DFT results

Task: estimate the DFT (r2SCAN) result for CoSi2(001)//Si0.5Ge0.5(001) interface, S on Ge/Si site (0.81×10¹⁴ atoms/cm²) (remark: another sort of site lies lower; a nearly equal site gives another shift; the Fermi level reaches a band edge; an idealized interface; this method failed its lab check).
Answer: change in electron barrier height upon doping -0.19 eV

Task: estimate the r2SCAN with HSE06 band edges result for the Sc3RuC4–GaN(000-1) interface (remark: this method failed its lab check).
Answer: electron Schottky barrier 0.26 eV and hole Schottky barrier 2.89 eV

Q: What does DFT (r2SCAN) give for Mg incorporated on Ga or In sites at the In0.5Ga0.5As/InP(001) heterojunction interface (0.72×10¹⁴ atoms/cm²)?
A: The segregation energy from bulk InP is -0.11 eV and the segregation energy from bulk In0.5Ga0.5As is 0.07 eV.

Task: estimate the r2SCAN+rVV10 with HSE06 band edges result for P42/mnm TaO2(100) on Pbca HfO2(011) (remark: this method failed a lab check: a barrier's change between two metals on one substrate).
Answer: electron Schottky barrier 1.57 eV and hole Schottky barrier 4.44 eV

Task: estimate the dielectric-dependent PBE0 result for the single-layer MoS2–a-Zn0.9Ti0.1O1.1 interface (remark: a learned potential made the glass; this method failed its lab check).
Answer: computed insulator band gap 3.381 eV

Q: What does a dielectric-dependent hybrid with spin–orbit coupling give for the SrZrO3–KNbO3 heterointerface, pseudomorphic on SrZrO3(001) (remark: this method failed a lab check: barrier for electrons)?
A: The conduction band offset E_c(KNbO3) − E_c(SrZrO3) is -2.446 eV.

Q: What does DFT (r2SCAN) give for the Nb3Ga–O-terminated diamond(110) interface?
A: The areal energy density of the interface is -4.35 J m-2.

Q: What does r2SCAN+rVV10 give for hexagonal C(0001) on a MgO(100) substrate (remark: this method failed a lab check: work of separation)?
A: The W_sep is 0.38 J m-2.

Q: What does r2SCAN with HSE06 band edges give for Ta3Sn on O-terminated diamond(110) (remark: this method failed its lab check)?
A: The electron Schottky barrier is 3.57 eV and the hole Schottky barrier is 1.72 eV.

Task: estimate the DFT (r2SCAN) result for the Be impurity in Ti at T = 500 K.
Answer: free energy of grain boundary segregation -0.309 eV, solute segregation energy at the strongest trapping site -0.392 eV and ΔV per solute atom -8.346 Å³

Task: estimate the r2SCAN+rVV10 result for a Ni(111)/Ta-terminated TaN(0001) (ε-TaN type) stack.
Answer: W_sep 5.57 J m-2, W_adh (upper limit 2 × metal surface energy) 4.94 J m-2, Young–Dupré contact angle 0 ° and interface spacing 1.87 Å

Q: What does r2SCAN+rVV10 give for Fe(100) on an Ag2ZnSnS4(001) substrate?
A: The minimum distance across the interface d_min is 2.36 Å and the interface dipole (ID) is 0.12 eV.

Task: estimate the r2SCAN+rVV10 with HSE06 band edges result for the AlN(0001)B/cubic GaN(111)A heterojunction.
Answer: valence band offset E_v(AlN) − E_v(GaN) -1.30 eV and conduction band offset E_c(AlN) − E_c(GaN) 1.34 eV
When the interface of AlN with GaN is measured, the conduction band offset is 2 eV (in size, (0001) face). When the interface of GaN with AlN is measured, the valence band offset is 0.57 eV (GaN's edge is the higher, film, AlN/GaN order, SiC or Al2O3 substrate, XPS).

Task: estimate the r2SCAN+rVV10 with HSE06 band edges result for the ZnSb2O6(101)/Sr2Si(100) heterojunction.
Answer: valence band offset E_v(ZnSb2O6) − E_v(Sr2Si) -2.97 eV and conduction band offset E_c(ZnSb2O6) − E_c(Sr2Si) -0.95 eV

Task: estimate the r2SCAN with hybrid band edges result for the GaN–a-Ti0.8Zr0.2O2 interface (remark: a learned potential made the glass; this method failed a lab check: barrier for electrons).
Answer: conduction band offset (Ti0.8Zr0.2O2 relative to GaN) 0.762 eV

Task: estimate the r2SCAN+rVV10 result for an Ir(111)/wurtzite-structured ZnO(11−20) stack (remark: this method failed a lab check: a work of adhesion's change between two substrates).
Answer: W_sep 1.61 J m-2, W_adh (upper limit 2 × metal surface energy) 1.61 J m-2 and Young–Dupré contact angle 117 °

Q: What does DFT (r2SCAN) give for the Pt2Ga3–AlSb(110) interface?
A: The areal energy density of the interface is 0.38 J m-2.

Task: estimate the r2SCAN with HSE06 band edges result for the HfN–GaSb(110) interface (remark: this method failed a lab check: a barrier's change between two contacts on one III–V crystal; this method failed a lab check: a barrier's change between two nitrides or other such compounds on Si or Ge).
Answer: electron Schottky barrier 0.62 eV and hole Schottky barrier -0.09 eV

Q: What does r2SCAN+rVV10 with HSE06 band edges give for the Mg2Si(111)/CaGeN2(001) heterojunction?
A: The valence band offset E_v(Mg2Si) − E_v(CaGeN2) is 1.88 eV and the conduction band offset E_c(Mg2Si) − E_c(CaGeN2) is -1.59 eV.

Q: What does DFT (r2SCAN) give for the YIn3–BAs(001) interface?
A: The areal energy density of the interface is 0.23 J m-2.

Q: What does DFT (r2SCAN) give for a-ZrO2 with a crystalline W3TaC4 overlayer (remark: a learned potential made the glass; this method failed its lab check)?
A: The eWF is 3.950 eV.

Task: estimate the r2SCAN with HSE06 band edges result for the Ta2AlC–InP(100) interface (remark: this method failed its lab check).
Answer: electron Schottky barrier 0.22 eV and hole Schottky barrier 1.11 eV

Task: estimate the r2SCAN+rVV10 with HSE06 band edges result for a LaZn5(10-10) contact on orthorhombic perovskite BaTiO3(100) (remark: this method failed a lab check: a barrier's change between two metals on one substrate).
Answer: electron Schottky barrier 0.22 eV and hole Schottky barrier 3.30 eV

Task: estimate the r2SCAN+rVV10 with HSE06 band edges result for a TiAl(101)/paratellurite-structured TeO2(100) stack (remark: the interface didn't stay intact).
Answer: electron Schottky barrier 1.21 eV

Task: estimate the r2SCAN+rVV10 result for Pm-3m NbRh3(110) on Pna21 ZnSiN2(010).
Answer: minimum distance across the interface d_min 2.03 Å and interface dipole (ID) -0.95 eV

Task: estimate the r2SCAN+rVV10 result for YB4(100) on a CaAgAs(0001) substrate.
Answer: minimum distance across the interface d_min 2.10 Å and interface dipole (ID) 1.64 eV

Task: estimate the r2SCAN+rVV10 with HSE06 band edges result for an Ag(100) contact on SiC2N4(100) (remark: this method failed a lab check: a barrier's change between two metals on one substrate).
Answer: electron Schottky barrier 3.34 eV and hole Schottky barrier 2.22 eV

Task: estimate the DFT (r2SCAN) result for the Zr2Ag–O-terminated diamond(100) interface.
Answer: areal energy density of the interface -5.49 J m-2

Q: What does r2SCAN with HSE06 band edges give for RhPb on diamond(111) (remark: this method failed its lab check)?
A: The electron Schottky barrier is 4.04 eV and the hole Schottky barrier is 1.26 eV.

Task: estimate the DFT (r2SCAN) result for the HfRu–GaAs(100) interface.
Answer: areal energy density of the interface 1.11 J m-2

Task: estimate the r2SCAN+rVV10 with HSE06 band edges result for Pm-3n V3Sn(110) on Cmc21 BaMgF4(010) (remark: this method failed a lab check: a barrier's change between two metals on one substrate).
Answer: electron Schottky barrier 1.83 eV and hole Schottky barrier 7.63 eV

Q: What does r2SCAN+rVV10 with HSE06 band edges give for I41/a BaMoO4(001) on F-43m TiCoSb(100)?
A: The valence band offset E_v(BaMoO4) − E_v(TiCoSb) is -3.86 eV and the conduction band offset E_c(BaMoO4) − E_c(TiCoSb) is 0.26 eV.